At the rev-vdW-DF2 level, a 2-atom rhodium cluster on the α-cristobalite SiO2(101) surface functionalized with 4.9 NH2 groups per nm² (unreacted with the surface) (remark: the same calculation in r2SCAN+rVV10 missed its lab check; may include a change of the surface itself; an atom lies within the surface; the surface is metastable, as it has a lower form) shows a total energy difference, heaped or upright configuration minus flat-lying configuration of 0.96 eV.